DFT results

We ran optB88-vdW//rev-vdW-DF2 on CH₃NCH₂* dissociation to CH₃NCH* + H* at the (111) surface of molybdenum (remark: not checked against measurements) and found that its reaction energy at infinite separation of the adsorbed species is -0.04 eV. We ran ωB97M-V//ωB97X-D3(BJ) on dissociative electron capture by TeO to give Te + O⁻ in the gas phase (remark: not checked against measurements) and found that its thermochemical onset at 0 K is 2.10 eV.